crystal  space group  system  functional  DOS near EF (about ±0.2 eV) [states/eV per atom]  spin polarisation of the electronic states near the Fermi level [%]  largest local spin magnetic moment μ_spin [μ_B]
TiMoFe2As4  Pm  with the lattice vectors of CrMoFe2As4  HISS  0.156  35.51  3.188